## rearranged, otherwise clean β-Si3N4(0001) slab with HF adsorbed at an areal density of 6.0 nm⁻², removal of one surface atom as NH3(g), in-plane supercell area: 1.50 nm2
HSE06//r2SCAN+rVV10 results
remark: not checked against measurements; a rebuilt layer, which a real surface needn't reach; an upper bound
energy of removal at the most favourable site found, using surface ligands where any are needed: 5.73 eV

## reaction MoH2Cp2* → MoH2(Cp)* + (Cp)* on Mo/Si-terminated tetragonal MoSi2(110)
rev-vdW-DF2 results
dTS(Mo-C), breaking bond: 2.99 Å
ν‡ (magnitude of the imaginary frequency, fixed slab): 31 cm⁻¹
transition-state net Bader charge of the adsorbate: -0.59 e
E_ZPE(TS) − E_ZPE(IS): -0.02 eV

## AlN(10-10), with one OH on each top Al and one H on each top N, band of the O-H stretch of weakly hydrogen-bonded OH bonded to Al (one mode per cell) at the reacting site after the step O-H* + MoO2Cl2 → O-MoO2Cl* + HCl, 0.9 nm² cell
r2SCAN+rVV10 results
remark: not checked against measurements; the product may have lower forms
per-cell infrared absorption intensity for light polarized normal to the surface: 17 km/mol

## Mg in place of one Si atom in the top plane of the Si-terminated ZrSi2(021) surface, axes c < a < b
BEEF-vdW on rescaled rev-vdW-DF2 geometries results
remark: the same calculation in rev-vdW-DF2 missed its lab check on pure metals; metastable, as the impurity lies lower away from the site
substitution energy of Mg for Si relative to bulk Mg and bulk Si: 0.47 eV
impurity segregation energy, E(this site) − E(same site type 5.6 Å deep): -0.99 eV

## free-standing HfO2 slab (parent phase: antipolar orthorhombic Pbca, orientation: (001), cation layers: 6), a × b × c = 10.0 × 5.2 × 5.0 Å for indexing, unterminated, 1 Si_Hf in a 52 Å² surface cell, dopants in the central cation layers
r2SCAN+rVV10 results
remark: not checked against measurements
layer-resolved mean bond-vector change on doping, cation layer 1 from either surface, face-averaged: 0.04 Å
layer-resolved mean bond-vector change on doping, cation layer 2 from either surface, face-averaged: 0.10 Å
layer-resolved mean bond-vector change on doping, cation layer 3 from either surface, face-averaged: 0.20 Å

## interstitial hydrogen near the interface between GeO2 and Ge(001), 7.7 Å on the Ge side of interface 2, coordinated by 2 Ge at charge +1 and by 1 Ge at charge -1
hybrid DFT (HSE06) results
remark: one site in one model; a metastable level; this method missed its lab check
vertical trap level ET − EV(Ge) for charge +1 → 0: 0.54 eV
lattice relaxation energy following the vertical +1 → 0 transition: 0.07 eV
vertical trap level ET − EV(Ge) for charge 0 → +1: 0.40 eV
lattice relaxation energy following the vertical 0 → +1 transition: 0.07 eV
configuration-coordinate difference ΔQ between the +1 and 0 charge states: 1.9 amu^½ Å

## unsupported (101) nanosheet comprising 6 cationic layers of t-Hf0.5Zr0.5O2 (P42/nmc), indexed on a 3.6 × 3.6 × 5.2 Å cell, Hf and Zr in alternate planes, with 2 H2O taken up on each face, doped with 2 Y for Hf and 1 O vacancy per 45 Å² cell, dopants in the outermost cation layer at the face with the higher vacuum level before doping
r2SCAN+rVV10 results
remark: not checked against measurements
energy of solution of cubic bixbyite Y2O3 with formation of monoclinic HfO2: -0.716 eV per Y

## K interstitial in a-Ru72B28, largest interstitial voids as initial sites, relaxed, arithmetic mean over sites
DFT (r2SCAN) results
remark: a learned potential made the glass
Bader charge of K at the saddle point of the lowest-barrier hop: 0.56 e
QTAIM atomic volume of K at the saddle point of the hop with the smallest migration barrier: 12.8 Å3
magnetic moment of K at the saddle point of the lowest-barrier hop: 0 μ_B
nearest-neighbor distance of K at the saddle point of the lowest-barrier hop: 2.48 Å

## initially adsorbate-free hexagonal La2O3(0001) bearing 7.5 adsorbed HCl per nm², in-plane supercell area: 1.20 nm2
r2SCAN+rVV10 results
remark: a rebuilt layer, which a real surface needn't reach
broken back-bond count per simulation cell: 28

## bilayer of GaSe-type GaInSe2 (Se-In-Ga-Se from the bottom) on SnSe2 in AbC BaaB stacking, stacking order: bottom → top, anions: uppercase, in-plane lattices: strained to match
HSE06-D3(BJ) on r2SCAN+rVV10 geometries results
remark: not checked against measurements
electrostatic potential offset between vacuum plateaus (top minus bottom): 283.8 mV

## monoclinic HfO2 (P21/c), Lu on Hf's site next to Sn on Hf's site, charge 0, spin 1/2, about C1 symmetry, nucleus: Hf with 7 O at 2.00 to 2.32 Å, 2.15 Å from the atom with the most spin
hybrid DFT (HSE06) results
remark: the isotropic part lacks core polarization
¹⁷⁷Hf A-tensor eigenvalue of smallest magnitude: -22.9 MHz
intermediate-magnitude principal value of the ¹⁷⁷Hf hyperfine tensor: -25.4 MHz
largest-magnitude principal value of the ¹⁷⁷Hf hyperfine tensor: -27.0 MHz

## perovskite BaTiO3:Sr,Zr (1 Sr_Ba + 1 Zr_Ti per 8 f.u.), 1 SQS cell, unstressed, sp. gr. R3m, apc ≤ bpc ≤ cpc
PBEsol on r2SCAN+rVV10 geometries results
remark: this method missed its lab check
a-axis high-frequency permittivity ε∞: 5.71
high-frequency relative permittivity ε∞ in the b direction: 5.71
optical permittivity ε∞ along c: 5.71

## SiCl2 adsorbed on a silicon-terminated Mo3Si(110) slab precovered with 4.4 chlorine atoms per nm², periodic surface cell of 1.35 square nanometres
rev-vdW-DF2 results
net charge of the adsorbed species by Bader analysis: -0.25 e
work function change upon adsorption, ΔΦ: 0.01 eV
maximum harmonic vibrational wavenumber of the adsorbate: 544 cm⁻¹

## the reaction Ni(CH3)Cl* + H* → NiCl* + CH4* on Ni(111)
rev-vdW-DF2 results
remark: this method puts whole depositions too far uphill
energy of reaction with all species adsorbed separately: 0.28 eV

## Si0.5Ge0.5(100)-(2×1), with one H on each dimer atom, then modified (H replaced by Cl: 6.5 per nm²), recoil ejection of SiCl from the surface, kick along the outward normal to the group SiCl as a whole, which has 3 Si-Ge bonds to the surface and whose Si lies 2.03 Å below the highest atom, 1.22 nm² cell at 0 K
r2SCAN molecular dynamics results
remark: not checked against measurements; the threshold for a recoil of one of its atoms alone could be quite different
recoil energy threshold: 7.35 eV
ratio of the threshold recoil energy Tth to the fixed-atom removal energy E_rem: 1.31

## the reaction Co(Me-amd)2* → Co(Me-amd)* + Me-amd* on Co/Si-terminated CoSi(100) precovered with 14.1 Si per nm², 1.56 nm² cell, Me-amd: N,N'-dimethylacetamidinate
rev-vdW-DF2 results
remark: this method missed its lab check on clean surfaces' barriers; the surface itself rearranges; the barrier may be far too high, as the path may not begin at the reactant's lowest pose; the saddle is mainly another motion than the bond's breaking; DFT didn't follow the whole path
activation energy (Ea) relative to the adsorbed reactant state: 1.17 eV